DFT results

VTi3C4 (Cmmm)
functional: HSE06
mean density of states in a window of roughly ±0.2 eV centred on EF: 0.213 states/eV per atom

Ta3WCo2 (Fmm2), -0.75% biaxial strain in the (001) plane
functional: r2SCAN
mean density of states in a window of roughly ±0.2 eV centred on EF: 0.818 states/eV per atom
strain energy: 1.818 meV/atom
average in-plane stress (tensile positive): -2.567 GPa

Ta3Nb2Ag (P4/mmm)
functional: HSE06
mean density of states in a window of roughly ±0.2 eV centred on EF: 0.788 states/eV per atom

SrAg2PbGe (Imm2)
functional: optB88-vdW
mean density of states in a window of roughly ±0.2 eV centred on EF: 0.313 states/eV per atom

Mg3AgCu2 (P-3m1)
functional: TASK
mean density of states in a window of roughly ±0.2 eV centred on EF: 0.275 states/eV per atom

Y2Sc2Se3S (Pm)
functional: r2SCAN
mean density of states in a window of roughly ±0.2 eV centred on EF: 0.229 states/eV per atom

CaHfNi2 (P4/mmm)
functional: HSE06
mean density of states in a window of roughly ±0.2 eV centred on EF: 0.440 states/eV per atom
average band velocity magnitude at EF: 5.357 10⁵ m/s

Rh (Im-3m)
functional: PBEsol
mean density of states in a window of roughly ±0.2 eV centred on EF: 2.012 states/eV per atom
average band velocity magnitude at EF: 3.409 10⁵ m/s
spin polarisation of the electronic states near the Fermi level: -28.08 %
maximum spin magnetic moment on a single atom: 0.395 μB
structural energy difference ΔE relative to the fcc phase: 384.7 meV/atom

Mg2ZrCu (P4/mmm)
functional: LDA
mean density of states in a window of roughly ±0.2 eV centred on EF: 0.643 states/eV per atom
average band velocity magnitude at EF: 5.113 10⁵ m/s

YNiCdSi2 (I-4m2)
functional: optB86b-vdW
mean density of states in a window of roughly ±0.2 eV centred on EF: 0.241 states/eV per atom

ScRhIr2 (P4/mmm)
functional: optB88-vdW
mean density of states in a window of roughly ±0.2 eV centred on EF: 0.989 states/eV per atom
average band velocity magnitude at EF: 4.057 10⁵ m/s
G_VRH: 109.7 GPa
Hill-averaged Young's modulus: 283.5 GPa
c11: 324.3 GPa
c12: 180.6 GPa

Au3AsTe4 (I-42m), +2.25% biaxial strain in the (001) plane, other dimensions held
functional: LDA
mean density of states in a window of roughly ±0.2 eV centred on EF: 0.536 states/eV per atom